r2SCAN+D3(BJ)-ATM run on Cs2BiOF5 (No. 107) finished: cell volume per atom = 22.0 Å^3/atom
DFT (PBEsol) run on MgTiZnGa (Pmmm) finished: lowest optical-branch frequency at the BZ center (negative for an imaginary mode) = 128.7 1/cm
DFT (PBEsol) run on ordered Rb0.5Na0.5MgP (No. 99) (remark: doubtful) finished: total (electronic + ionic) dielectric constant = 14.1
r2SCAN meta-GGA run on CsScSe2 (No. 15) finished: formation energy = -1.76 eV/atom
DFT (PBEsol) run on HfZrMoRh (No. 99) finished: formation energy = -0.48 eV/atom
HSE06 hybrid DFT run on ordered In0.5Al0.5BN2 (No. 82) finished: calculated smallest valence-to-conduction band gap at the same k-point = 4.364 eV
r2SCAN meta-GGA run on Na2AlF5 (No. 123) finished: formation energy = -3.40 eV/atom
DFT (PBEsol) run on CsIF6 (No. 148) (remark: without LO-TO splitting) finished: highest Γ-point phonon frequency = 557 1/cm
DD-r2SCANH run on La2LuAlO6 (No. 148) finished: calculated smallest valence-to-conduction band gap at the same k-point = 7.121 eV
r2SCAN meta-GGA run on ordered ZnS0.5Se0.25Te0.25 (No. 6), uniaxial [100] strain of +0.8% finished: strain energy = 0.505 meV/atom, σ (uniaxial, tension positive) = 0.900 GPa
HSE06 hybrid DFT run on CsK2Ag2H5 (No. 12) (remark: doubtful) finished: calculated smallest valence-to-conduction band gap at the same k-point = 1.471 eV
GFN1-xTB (tight binding) run on Cu3AgCl4 (No. 121) finished: lowest optical-branch frequency at the BZ center (negative for an imaginary mode) = 56.51 1/cm
DFT (PBEsol) run on RbLi2SbBr6 (No. 148), biaxial ε_∥ = +1.6%, (0001) plane finished: cell volume per atom = 34.1 Å^3/atom
LAK run on epsilon-ZrH2 (I4/mmm) finished: DOS near E_F (about ±0.4 eV) = 0.215 states/eV per atom
MACE-MPA-0 (machine-learned potential) run on Ti6Mn3TlIn2 (Cmmm) (remark: doubtful: it relaxed to a cell whose proportions differ from the given one's by over 8%) finished: K_0 = 96 GPa
PET-OMat-S (machine-learned potential) run on Nb2WC2 (No. 160) finished: modulus of rigidity (Hill average) = 123.0 GPa, Young's modulus E in the Hill approximation = 319.0 GPa, stiffness matrix element C11 = 445.6 GPa, stiffness matrix element C12 = 144.0 GPa, stiffness matrix element C13 = 189.8 GPa, stiffness matrix element C33 = 416.5 GPa